Calculated properties

crystal & system & theory & remark & energy of the parent bulk crystal relative to the bulk monoclinic (P21/c) phase [meV per cation] \\
\hline
substrate-free ZrO2 film 8 cation layers thick, cut parallel to the (112) plane of the tetragonal P42/nmc crystal & indexing cell 3.6 Å × 3.6 Å × 5.2 Å, HF uptake of 3 per 37 Å² per side & r2SCAN+rVV10 & not checked against measurements & 60.9 \\